## LuLiK2F6 (Fm-3m)
r2SCAN+rVV10 results
density: 4.43 g/cm³
energy above competing phases: 38 meV/atom
cohesive energy: 4.96 eV/atom

## ordered CsHg0.5Zn0.5F3 (Fm-3m)
r2SCAN+rVV10 results
density: 6.46 g/cm³
energy above competing phases: -4 meV/atom
cohesive energy: 3.46 eV/atom

## Na2HfF6 (Fddd)
r²SCAN results
density: 4.60 g/cm³
energy above competing phases: 29 meV/atom
cohesive energy: 5.17 eV/atom

## V3LiO4 (I4/mmm)
r2SCAN+U results
density: 4.98 g/cm³
energy above competing phases: 25 meV/atom
states at Fermi level: 0.44 per eV per atom

## Ni16Sc6P7 (Fm-3m)
r²SCAN results
density: 6.74 g/cm³
energy above competing phases: 67 meV/atom
cohesive energy: 5.03 eV/atom
states at Fermi level: 0.47 per eV per atom

## Ni3Te4 (C2/m)
r²SCAN results
density: 7.99 g/cm³
energy above competing phases: 31 meV/atom
cohesive energy: 3.48 eV/atom
states at Fermi level: 0.54 per eV per atom

## FeCoCa2O5 (Pmc21)
r²SCAN results
density: 4.08 g/cm³
energy above competing phases: 64 meV/atom
cohesive energy: 5.35 eV/atom

## InMg4Ca3Sr2 (R-3m)
PBE results
density: 2.58 g/cm³
energy above competing phases: 39 meV/atom
cohesive energy: 1.88 eV/atom
states at Fermi level: 0.81 per eV per atom

## IrMgSr2O6 (I4/m)
r²SCAN results
density: 6.62 g/cm³
energy above competing phases: -74 meV/atom
cohesive energy: 5.27 eV/atom

## Co2Rb2O5 (C2)
r2SCAN+U results
density: 3.98 g/cm³

## IrPSe (P213)
r2SCAN+rVV10 results
density: 10.21 g/cm³
energy above competing phases: 17 meV/atom
cohesive energy: 5.36 eV/atom
measured: density 10.3 g/cm³ (pyrite type, 298 K, ordered, X-ray density)

## TiPdF6 (R-3)
PBE results
density: 3.67 g/cm³
energy above competing phases: -9 meV/atom
cohesive energy: 4.53 eV/atom

## Cr3NiO6 (P1)
r2SCAN+U results
density: 5.35 g/cm³

## FeMnCu2S4 (P1)
r²SCAN results
density: 4.11 g/cm³
energy above competing phases: 19 meV/atom
cohesive energy: 4.04 eV/atom
states at Fermi level: 0.53 per eV per atom

## Mn2NiF6 (C2/c)
r2SCAN+U results
density: 4.26 g/cm³
energy above competing phases: 61 meV/atom

## Mg2TaN3 (Cmc21)
r²SCAN results
density: 5.70 g/cm³
energy above competing phases: 51 meV/atom
cohesive energy: 5.56 eV/atom

## disilicon dinitride oxide (Pbca)
PBE results
density: 2.83 g/cm³
energy above competing phases: 17 meV/atom
cohesive energy: 6.15 eV/atom
measured: Si2ON2 (orthorhombic, Cmc21): density 2.81 g/cm³ (theoretical (full) density)

## Ba4FeO5 (Cmcm)
PBE+U results
density: 5.67 g/cm³

## BeLiN (P-6m2)
r2SCAN+rVV10 results
density: 1.45 g/cm³
energy above competing phases: 316 meV/atom
cohesive energy: 4.14 eV/atom

## MnCo (Pm-3m)
r²SCAN results
density: 8.25 g/cm³
cohesive energy: 4.10 eV/atom
states at Fermi level: 0.74 per eV per atom

## Tl4Cs2Se3 (P-1)
r2SCAN+rVV10 results
density: 6.92 g/cm³
energy above competing phases: 25 meV/atom
cohesive energy: 2.87 eV/atom

## defect chalcopyrite cadmium gallium selenide
r²SCAN results
density: 5.16 g/cm³
energy above competing phases: -19 meV/atom
cohesive energy: 3.16 eV/atom
measured: density 5.32 g/cm³ (defect chalcopyrite)

## BiLaSr2O6 (P21)
PBE results
density: 6.33 g/cm³
energy above competing phases: 14 meV/atom
cohesive energy: 5.23 eV/atom

## AuK2H4 (I4/mmm)
r²SCAN results
density: 3.44 g/cm³
cohesive energy: 2.25 eV/atom
states at Fermi level: 0.30 per eV per atom